Calculated properties

DFT-PBE gives Rb$_{2}$PbO$_{3}$ [Cmc2$_{1}$] ((001) biaxial strain, ε$_{∥}$ = -3%, ε$_{⊥}$ = 0) a calculated minimum vertical band gap of 1.389 eV.

DFT-PBE predicts that CaTi$_{4}$S$_{8}$ [R-3m] (uniaxial [11-20] strain of +1%) has a volume of 21.4 Å³/atom.